3C-silicon carbide, zinc-for-carbon substitution
functional: DD-RSH-CAM
spectral width of the emission at T = 300 K (e⁻ capture, initial q = +2): 0.45 eV

alpha-gallium nitride, sodium-for-gallium substitution
functional: DD-RSH-CAM
spectral width of the emission at T = 300 K (e⁻ capture, initial q = -1): 0.49 eV